First-principles data

Crystal; Symmetry; Method; Resistivity temperature coefficient α at 300 K [% per K]; Electrical resistivity at 77 K [uOhm cm]; Electrical resistivity ρ at 300 K of a 8 nm wire oriented along the most favourable of the three axes [uOhm cm]; Current-weighted electron mean free path at 300 K [nm]; Drude relaxation time at 300 K [fs]; κel at 300 K from the Wiedemann–Franz relation [W/(m·K)]
Nb₂CP MAX phase; -; r2SCAN; 0.42; 1.7; 29; 7.2; 10; 40
Mg2IrAg2; I4/mmm; r2SCAN; 0.35; 1.2; 20; 21; 20; 120
SnNb₂Ta; P4₂/mmc; PBEsol + SOC; 0.35; 26; 140; 1.1; 3.3; 5.2
PtSrSi₃; I4mm; PBEsol + SOC; 0.39; 2.6; 39; 8.4; 11; 33